Task: estimate the HSE06 on r²SCAN geometries result for the CTB on (111) in aluminum nitride [F$\bar{4}$3m] (rotation twin).
Answer: change in electron potential energy across the fault in the direction of the cation face 0.248 eV